Computed values

| Crystal | Space group | Method | Field gradient Vzz (Rb) [×10²¹ V/m²] | Field gradient's asymmetry (Rb) | Quadrupole coupling size (Rb) [MHz] | Highest NQR line (Rb) [MHz] | Field gradient Vzz (Se) [×10²¹ V/m²] | Field gradient's asymmetry (Se) |
|---|---|---|---|---|---|---|---|---|
| Rb2SeBr4Cl2 | No. 139 | r²SCAN+rVV10 | -0.39 | 0.00 | 1.26 | 0.629 | 7.81 | 0.00 |